compound & case & method & shortest W-W distance within the cluster [Å] & shortest distance to a surface O atom [Å] & net Bader charge on the cluster [e] & net Hirshfeld spin moment on the cluster [μB] & adhesion energy against the free cluster frozen in this shape (positive if bound) [eV] \\
\hline
cluster of 3 tungsten atoms on hydroxylated monoclinic HfO$_2$($\bar{1}$11) with 2.3 terminal OH per nm² and 2.3 bridging OH per nm² & lowest-energy flat-lying configuration & r²SCAN+rVV10 & 2.27 & 2.06 & 0.58 & 0.1 & 5.38 \\